First-principles data

We ran r2SCAN+rVV10 on rescaled r2SCAN geometries on an O interstitial defect in CoSi₂ (#225) (under 1 bar of O2, if no compound forms) (remark: not checked against measurements; beyond the dilute limit, so only a formal value) and found that its common logarithm of the equilibrium O-to-host atom ratio in solid solution at 100 °C is 11.5, its common logarithm of the equilibrium O-to-host atom ratio in solid solution at 400 °C is 4.8 and its common logarithm of the equilibrium O-to-host atom ratio in solid solution at 800 °C is 1.9. When an O interstitial defect in Ta₄N₅ (#87) (under 1 bar of O2, if no compound forms) is calculated with RPBE on rescaled r2SCAN geometries (remark: not checked against measurements), the common logarithm of the equilibrium O-to-host atom ratio in solid solution at 100 °C is -22.8, the common logarithm of the equilibrium O-to-host atom ratio in solid solution at 400 °C is -14.9 and the common logarithm of the equilibrium O-to-host atom ratio in solid solution at 800 °C is -11.2.